PBE predicts that a (001)-oriented film of NiCu4 (≈11-Å-thick layer, film plane {311} in the underlying cubic frame, outermost Cu exchanged for Al) has a work function φ of 4.4 eV.